neutral Cl atom interacting with a neutral K atom in vacuum, most stable electronic state found, E = 0 for the dissociated atoms by scalar-relativistic MP2 (remark: not checked against measurements) → interaction energy (0.15 Å apart) 11263.2 eV, interaction energy (0.2 Å apart) 6467.9 eV, interaction energy (0.25 Å apart) 4125.1 eV, interaction energy (0.3 Å apart) 2844.4 eV, interaction energy (0.35 Å apart) 1961.5 eV, interaction energy (0.4 Å apart) 1390.8 eV
a free-standing (010) film of 2 cation layers cut from polar orthorhombic (Pca21) Hf0.5Zr0.5O2, polar axis c, Hf and Zr in alternate planes, with 2 × (O replaced by 2 F) on each face per 27 Å² cell by HSE06 on r²SCAN+rVV10 geometries (remark: not checked against measurements; it may have no barrier to the lower form; rough, as the bare film leaves this phase; only metastable) → energy change from the bare film (per O replaced by 2 F, taking up HF and giving off H2O, negative if favorable) -2.050 eV
Ge_2O≡Ge dangling bond near the Ge(001)/GeO₂ interface, 0.9 Å into the Ge from interface 1, total charge 0, reaction: Ge• + H2O → Ge-OH + H by LC-ωPBE (remark: one path at one site in one model; the released atom ends up bonded, not free; an end point may not be fully relaxed; more than one step, with one saddle converged; the path dips below its start; not checked against measurements) → forward barrier 1.82 eV
a-Si₃N₄ with 4.3 NH₂/nm² and 4.3 NH/nm², surface N atom (bonded to 2 H, and to C of the adsorbate; donating an H bond to N; 0.5 Å below the adsorbate-free surface's top heavy atom) beside reacted Mo(CO)6 (turned into C6H2MoNO6 (with NH2 from the slab, on Si)), at a coverage of 0.86/nm² by r²SCAN ΔSCF on r²SCAN+rVV10 geometries (remark: its lab check passed, but had no case like this; one small patch, and a learned potential made the glass; the surface is metastable, as it has a lower form; other products may be lower) → core-level N 1s binding energy (from the vacuum level of the adsorbate-free surface, calibrated to one measured line) 403.88 eV, core-level N 1s binding-energy shift (relative to the substrate's own line) 2.86 eV, initial-state part of the N 1s shift (relative to the substrate's own line) 2.49 eV, final-state (screening) part of the N 1s shift (relative to the substrate's own line) 0.37 eV
melt-quenched amorphous InGaZnO₄ (quench rate 3 K/ps), O atom (neighbours Ga at 2.00 Å (which has 5 O), Zn at 2.00 Å (4 O), Zn at 2.06 Å (4 O), In at 2.36 Å (6 O)), defect-free, melt-quenched sample 3, broadened by 1 eV, energy scale aligned to the experimental peak of ZnO by r²SCAN with half a core hole (remark: not checked against measurements; a learned potential made the glass) → peak cross-section of the O K-edge absorption (1st of 3 peaks) 1.44 Mb, peak cross-section of the O K-edge absorption (2nd of 3 peaks) 0.91 Mb, peak cross-section of the O K-edge absorption (3rd of 3 peaks) 0.77 Mb
reaction IrCp(CO)2(g) + AlI3(g) + 1/2 H2(g) → IrAl(s) + CpH(g) + 2 CO(g) + 3/2 I2(g) by optB88-vdW//rev-vdW-DF2 (remark: this method missed its lab check, putting depositions too far uphill) → electronic reaction energy 2.10 eV, reaction free energy with each gas at 1 bar (200 °C) 0.80 eV, reaction free energy with each gas at 1 bar (300 °C) 0.54 eV, reaction free energy with each gas at 1 bar (400 °C) 0.28 eV
reaction MoH2Cp2(g) + 7 SiHCl3(g) → MoSi2(s) + 5 SiCl4(g) + 5 C2H2(g) + 4 H2(g) + HCl(g) by ωB97M-V with measured sublimation enthalpies and rev-vdW-DF2's formation energy of the solid (remark: this method missed its lab check) → reaction enthalpy at 298 K 8.48 eV
HfO₂ (amorphous, bare surface), inhibitor layer of aniline (bound by aniline → C6H6N* + H*), 1.19 nm² periodic slab model by rev-vdW-DF2//r²SCAN+rVV10 (remark: r2SCAN+rVV10 missed its lab check on layers' densities and losses; one patch of a glass that a learned potential made) → saturation coverage (until sites run out or further molecules gain over 0.5 eV less than the first) 1.7 molecules per nm²
the gas-phase dissociative ionization e⁻ + SiCl3(OPh) → SiCl2(OPh)⁺ + Cl + 2 e⁻ by ωB97M-V//ωB97X-D3(BJ) (remark: not checked against measurements) → thermochemical threshold energy at 0 K 12.03 eV
amorphous oxide of Ga and Zn in the atomic ratio 1:2, 48 Zn atoms, quenched structure 2, no defects by r²SCAN with semicore states (remark: such values missed their lab check; a learned potential made the glass) → mean size of the quadrupole coupling C_Q of ⁶⁷Zn (over all) 22.8 MHz, mean size of the quadrupole coupling C_Q of ⁶⁷Zn (over the 43 bonded to 4 O) 22.8 MHz, mean size of the quadrupole coupling C_Q of ⁶⁷Zn (over the 5 bonded to 5 O) 22.3 MHz
NiAl in Pm-3m, step along [1-11] on the (110) surface, unreconstructed, one layer high, from the vicinal (3 2 -1) surface with terraces 5.8 Å wide, for the Ni atom with 12 neighbours within 2.98 Å by GGA-PBEsol → outward displacement from the bulk site (normal to the vicinal surface) 0.03 Å, mean change in its bond lengths from the bulk -0.1 %, centre of its occupied d states (relative to the Fermi level) -2.16 eV
dissociation of adsorbed N₂H₄ into adsorbed NH₂NH and H on NH-precovered Rh(111) (4.0 NH per nm²), periodic surface cell of 1.01 square nanometres by rev-vdW-DF2 (remark: this method missed its lab check on clean surfaces' barriers) → activation barrier from the adsorbed reactant 0.81 eV, reverse activation barrier from the separately adsorbed products 1.00 eV, energy of the transition state less that on the clean surface, both relative to the gas 0.33 eV
baddeleyite (ZrO₂), F-Si pair (Fᵢ–Si_Zr), lowest-energy configuration for each charge state by HSE (remark: not checked against measurements) → change in formation energy at a hydrostatic volume change of -1.5% (charge -1, Fermi level at the valence band top) 297 meV, change in formation energy at a hydrostatic volume change of +1.5% (charge -1, Fermi level at the valence band top) -266 meV, change in formation energy at -2% biaxial strain in the (001) plane (charge -1, Fermi level at the valence band top) 251 meV, change in formation energy at +2% biaxial strain in the (001) plane (charge -1, Fermi level at the valence band top) -382 meV, change in formation energy at -1% strain under uniaxial stress along [100] (charge -1, Fermi level at the valence band top) 114 meV, change in formation energy at +1% strain under uniaxial stress along [100] (charge -1, Fermi level at the valence band top) -119 meV
bixbyite In₂O₃ in No. 206, In-site Li (Li_In), In position of site symmetry C2, defect charge -2, defect density 1E20/cm³, electron-phonon scattering not included by r²SCAN + T-matrix and Boltzmann transport (remark: this method missed its lab check on dopants that give free carriers; the defect's scattering is probably a little low; the change in the bonds probably reaches beyond the atoms calculated; rough, as an atom is too loosely held to be harmonic) → mean phonon-defect scattering rate from the force-constant change alone (0.5 THz) 0.12 ns⁻¹, mean phonon-defect scattering rate from the force-constant change alone (1 THz) 21 ns⁻¹, mean phonon-defect scattering rate from the force-constant change alone (1.5 THz) 42 ns⁻¹, mean phonon-defect scattering rate from the force-constant change alone (2 THz) 73 ns⁻¹, mean phonon-defect scattering rate from the force-constant change alone (3 THz) 45 ns⁻¹, mean phonon-defect scattering rate from the force-constant change alone (4 THz) 78 ns⁻¹
aqueous equilibrium [Ni(H2O)6]²⁺ + C10H12N2O8⁴⁻ ⇌ [Ni(C10H12N2O8)(H2O)]²⁻ + 5 H2O, ligand, in any protonation state: ethylenediaminetetraacetate by PBE0-D3(BJ)/SMD//B3LYP-D4 with no outer waters (remark: the same calculation in ωB97M-V/SMD missed its lab check; the method's mean absolute error on like measurements is 8.8 log units; a species may have a lower form) → log10 of the binding constant at 25 °C 46.2
(112̄0) 180° domain boundary of R3c LiNb₀.₅₀₀Ta₀.₅₀₀O₃, the Y wall, one random arrangement of 220 sites by HSE06 on r²SCAN+rVV10 geometries (remark: not checked against measurements) → wall energy 123 mJ/m², mean barrier for the wall to move one step, held flat 25 mJ/m²
TaH₂ + F⁻ channel of DEA to gaseous TaH₂F by r²SCAN-D4//ωB97X-D3(BJ) (remark: not checked against measurements; a ground state's spin is unsure) → thermochemical threshold energy at 0 K 3.60 eV
Fe_3/ML-WSe₂ (ML = monolayer), minimum-energy configuration found, non-reacted with the surface by GGA-PBEsol (remark: the same calculation in r2SCAN+rVV10 missed its lab check; rests on an intact structure that is metastable against reacting with the surface) → energy to detach one atom as an isolated adatom 1.71 eV
the gas-phase dissociative ionization e⁻ + SbF4 → SbF3 + F⁺ + 2 e⁻ by PBE0-D3(BJ)//ωB97X-D3(BJ) (remark: not checked against measurements) → thermochemical threshold energy at 0 K 19.09 eV
HfOs₂ in No. 194, at the r2SCAN equilibrium geometry by HSE06 + Boltzmann transport with a constant mean free path (remark: the same calculation in r2SCAN missed its lab check) → ordinary weak-field Hall coefficient at 295 K (negative if electron-like) (field along a) 0.440 ×10⁻¹⁰ m³/C, ordinary weak-field Hall coefficient at 295 K (negative if electron-like) (field along c) -3.55 ×10⁻¹⁰ m³/C, ordinary weak-field Hall coefficient at 295 K (negative if electron-like) (averaged over directions) -0.891 ×10⁻¹⁰ m³/C
[Ce(HO₂)(H₂O)₆]2+ cation in aqueous media, distorted square antiprismatic, doublet, ligand bound by 1 O and 1 OH, protonated at coordinated O; ligand, in any protonation state: peroxide by B3LYP-D4/C-PCM with no outer waters → highest harmonic wavenumber 3839 cm-1
wurtzite AlN, C-B pair (C_N–B_Al), lowest-energy configuration for each charge state by HSE (remark: it may have changed its form; not checked against measurements) → transition level above the valence band top at -2% biaxial strain in the (001) plane (0/-1) 2.211 eV
sp²-bonded amorphous BN, one He atom, at one supercell's bottleneck, ringed by 7 B and 7 N atoms and centred 1.7 Å from the nearest atom of the empty host, with a closest He–N contact of 2.19 Å by PBE0-D3(BJ) on r²SCAN+rVV10 geometries (remark: not checked against measurements; the glass is a bond-switching model) → barrier to permeation (highest point of the easiest path through the glass, relative to the free gas) 1.03 eV, barrier to diffusion (highest point of the easiest path through the glass, relative to the lowest site) 1.08 eV
alpha-Al₂O₃, Al-site Co (Co_Al) by DD-RSH-CAM → distance from the Co atom to its nearest neighbour, O (charge -1) 1.97 Å, displacement of the Co atom from the lattice site (charge -1) 0.11 Å, distance from the Co atom to its nearest neighbour, O (charge -2) 2.05 Å, displacement of the Co atom from the lattice site (charge -2) 0.06 Å